Chevrel phase Mo₆LuS₈; r2SCAN; bare Drude plasma energy 1.50 eV; lowest bare plasma energy over all polarisations 0.99 eV; lowest plasmon frequency 21.90 eV; solar absorptance αs (opaque) 60 %; visible light transmission (VLT) through a 10 nm film 24 %; energy width ΔE of the hyperbolic window 0.00 eV
ZnPt₂Rh (space group P4/mmm); r2SCAN; bare Drude plasma energy 6.46 eV; lowest bare plasma energy over all polarisations 6.12 eV; quasi-static Q_LSPR (−ε1/ε2) at 633 nm 0.98; solar absorptance αs (opaque) 27 %; visible light transmission (VLT) through a 10 nm film 21 %; energy width ΔE of the hyperbolic window 0.00 eV